Calculated properties

Compound  Case  Functional  Remark  Result
SiCl4–graphene adsorption complex (freestanding sheet)  0.77 intact molecules per nm²  rev-vdW-DF2//r²SCAN+rVV10  not checked against measurements  adsorption energy (negative if bound) -0.37 eV
AlMe3 adsorbed on 4H-SiC(0001), with one H on each top Si atom  1.02 intact molecules per nm²  CCSD(T)-corrected RPA+rSE//r²SCAN+rVV10  not checked against measurements; the cluster correction is less sure than usual; counts from the monomer, though the vapour can be largely dimers  adsorption energy (negative if bound) -0.32 eV
HNMe2 adsorbed on α-cristobalite SiO2(101) with 4.9 Si-CH3 per nm²  0.61 intact molecules per nm²  r²SCAN+rVV10  not checked against measurements  adsorption energy (negative if bound) -0.39 eV
Cu(hfac)2 adsorbed on Al-terminated θ-CuAl2(001) precovered with 2.7 CH3 per nm²  1.83 nm² cell, hfac: hexafluoroacetylacetonate  r²SCAN+rVV10//rev-vdW-DF2  the same calculation in rev-vdW-DF2 missed its lab check on clean surfaces; the surface itself rearranges; it may split as it lands  adsorption energy E_ads (negative = bound) -6.44 eV; change in adsorption energy relative to the clean surface (positive = weaker binding) 0.07 eV
NEt3 adsorbed on bare Cu2O(111)  0.81 intact molecules per nm²  r²SCAN+rVV10  -  adsorption energy (negative if bound) -1.80 eV
dicobalt hexacarbonyl tert-butylacetylene adsorbed on amorphous Si3N4 with 4.3 NH2 and 4.3 NH per nm²  0.43 intact molecules per nm²  r²SCAN+rVV10  not checked against measurements; one small patch, and a learned potential made the glass; the surface is metastable, as it has a lower form  adsorption energy (negative if bound) -0.88 eV
Ni(Me-amd)2 adsorbed on Ni/Si-terminated NiSi(111)  Me-amd: N,N'-dimethylacetamidinate  r²SCAN+rVV10//rev-vdW-DF2  the same calculation in rev-vdW-DF2 missed its lab check  adsorption energy E_ads (negative = bound) -5.34 eV; E_f (vs. Ni(s), CH4(g), NH3(g), H2(g)) 6.36 eV
N2H4 adsorbed on Mo(110) with an F precoverage of 10.7 nm⁻²  cell cross-section 1.12 nm^2  RPBE//rev-vdW-DF2  the same calculation in rev-vdW-DF2 missed its lab check on clean surfaces; the layer has a lower arrangement that the search missed  adsorption energy E_ads (negative = bound) -1.35 eV; change in adsorption energy relative to the clean surface (positive = weaker binding) -0.44 eV
adsorbed TaF5 on amorphous HfO2 at an OH coverage of 6.7 groups per nm²  0.84 intact molecules per nm²  RPBE-D3//r²SCAN+rVV10  not checked against measurements; one small patch, and a learned potential made the glass; counts from the monomer, though the vapour can be largely dimers  adsorption energy (negative if bound) -1.50 eV
SiMe3(OH) adsorbed on a free monolayer of MoS2  0.72 intact molecules per nm²  HSE06-D3//r²SCAN+rVV10  not checked against measurements  adsorption energy (negative if bound) -0.53 eV
HCOOH adsorbed on the Rh(211) surface  -  rev-vdW-DF2  this method missed its lab check  adsorption energy E_ads (negative = bound) -1.00 eV; energy of formation from H2O(g), CH4(g) and H2(g) 0.97 eV
H2S adsorbed on fluorinated hexagonal La2O3(0001), with 15.0 F per nm²  coverage 0.83 per nm², intact  ωB97M-V//r²SCAN+rVV10  not checked against measurements; one of several forms of this termination; the surface is metastable, as it has a lower form  adsorption energy (negative if bound) -0.51 eV
Bi(NMe2)3 adsorbed on hydroxylated α-Al2O3(0001), with 15.3 bridging OH per nm²  0.73 intact molecules per nm²  RPBE-D3//r²SCAN+rVV10  not checked against measurements  adsorption energy (negative if bound) -1.25 eV
RuO3 adsorbed on the Ru(0001) surface  -  RPBE//rev-vdW-DF2  the same calculation in rev-vdW-DF2 missed its lab check  adsorption energy E_ads (negative = bound) -3.56 eV; ΔE_f (vs. Ru(s), H2O(g), H2(g)) 1.96 eV
SiMe2(NMe2)2 adsorbed on bare θ-TaN(0001), ending in Ta  1.12 intact molecules per nm²  vdW-DF2  the same calculation in r2SCAN+rVV10 missed its lab check; the surface is metastable, as it has a lower form; at best metastable, as a reacted form is lower in r2SCAN+rVV10  adsorption energy (negative if bound) -0.72 eV
H2O2 on the bare NiAl(110) surface  1.08 intact molecules per nm²  rev-vdW-DF2  the same calculation in r2SCAN+rVV10 missed its lab check; at best metastable, as a reacted form is lower in r2SCAN+rVV10  adsorption energy (negative if bound) -0.70 eV
AlH2F adsorbed on the Ir(111) surface  -  rev-vdW-DF2  this method missed its lab check; a bond is so stretched that an adsorbate may be little more than its pieces  adsorption energy E_ads (negative = bound) -4.04 eV; ΔE_f (vs. Al(s), HF(g), H2(g)) -4.48 eV
SiH2Br2 adsorbed on Si-terminated hexagonal MoSi2(10-11)  -  optB88-vdW//rev-vdW-DF2  the same calculation in rev-vdW-DF2 missed its lab check  adsorption energy E_ads (negative = bound) -0.58 eV; energy of formation from HBr(g), SiH4(g) and H2(g) -2.15 eV
CpH adsorbed on Si-terminated TiSi(210) (axes b < c < a)  -  RPBE//rev-vdW-DF2  the same calculation in rev-vdW-DF2 missed its lab check  adsorption energy E_ads (negative = bound) 0.28 eV; E_f (vs. CH4(g), H2(g)) 6.78 eV
H2O* on Al/Ir-terminated IrAl(110)  -  r²SCAN+rVV10//rev-vdW-DF2  the same calculation in rev-vdW-DF2 missed its lab check  adsorption energy E_ads (negative = bound) -0.69 eV
NO on Si-terminated CoSi2(111) with 16.1 preadsorbed Si atoms per nm²  cell cross-section 1.12 nm^2  RPBE//rev-vdW-DF2  the same calculation in rev-vdW-DF2 missed its lab check on clean surfaces  adsorption energy E_ads (negative = bound) -0.26 eV; change in adsorption energy relative to the clean surface (positive = weaker binding) 0.77 eV
H2Se/Ge(100)-p(2×2), clean surface with buckled dimers  0.78 intact molecules per nm²  r²SCAN+rVV10  this method missed its lab check; at best metastable, as a reacted form is lower in r2SCAN+rVV10  adsorption energy (negative if bound) -0.87 eV
Si(100)-(2×1) with one F on each dimer atom, with adsorbed AlMe2Cl  0.85 intact molecules per nm²  r²SCAN+rVV10  not checked against measurements; counts from the monomer, though the vapour can be largely dimers; at best metastable, as a reacted form is lower in r2SCAN+rVV10  adsorption energy (negative if bound) -0.92 eV
SiCl4 on the bare GaAs(110) surface  0.74 intact molecules per nm²  RPBE-D3//r²SCAN+rVV10  the same calculation in r2SCAN+rVV10 missed its lab check; at best metastable, as a reacted form is lower in r2SCAN+rVV10  adsorption energy (negative if bound) -0.40 eV
MoOBr adsorbed on Si-terminated Mo3Si(110)  -  rev-vdW-DF2  this method missed its lab check  adsorption energy E_ads (negative = bound) -5.27 eV; E_f (vs. Mo(s), HBr(g), H2O(g), H2(g)) -1.88 eV
H2O adsorbed on bare GaSb(110)  coverage 0.63 per nm², intact  ωB97M-V//r²SCAN+rVV10  the same calculation in r2SCAN+rVV10 missed its lab check  adsorption energy (negative if bound) -0.82 eV
Hf(NMe2)4 adsorbed on bare rutile TiO2(110)  0.87 intact molecules per nm²  HSE06-D3//r²SCAN+rVV10  not checked against measurements; partly dissociated, with a bond stretched by over 18%; the gap nearly closes, so it's sensitive to the cell and method; depends on the slab's thickness; at best metastable, as a reacted form is lower in r2SCAN+rVV10  adsorption energy (negative if bound) -2.81 eV
hexafluorobutadiene adsorbed on hydroxylated wurtzite ZnO(10-10), with 3.0 terminal OH, 3.0 bridging OH and 3.0 H2O per nm²  0.75 intact molecules per nm²  RPBE-D3//r²SCAN+rVV10  not checked against measurements; at best metastable, as a reacted form is lower in r2SCAN+rVV10  adsorption energy (negative if bound) -0.36 eV
Zn(C2H5)(acac) on Ni(111)  acac: acetylacetonate  RPBE//rev-vdW-DF2  the same calculation in rev-vdW-DF2 missed its lab check; some starts fell apart, so it may be short-lived  adsorption energy E_ads (negative = bound) 0.49 eV; E_f (vs. Zn(s), CH4(g), H2O(g), H2(g)) 8.28 eV
adsorbed SiBr4 on the NH-terminated TiN(111) surface, with NH groups occupying all of the next N positions  1.08 intact molecules per nm²  rev-vdW-DF2  not checked against measurements; an idealized termination  adsorption energy (negative if bound) -0.46 eV
Ti(OiPr)4 adsorbed on bare bixbyite In2O3(111)  0.56 intact molecules per nm²  HSE06-D3//r²SCAN+rVV10  not checked against measurements  adsorption energy (negative if bound) -3.18 eV
SiF3I(ads) on NiSi2(111) with Si termination  -  rev-vdW-DF2  this method missed its lab check  adsorption energy E_ads (negative = bound) -0.33 eV; reaction energy of formation from gaseous HF, SiH4, HI and H2 -4.76 eV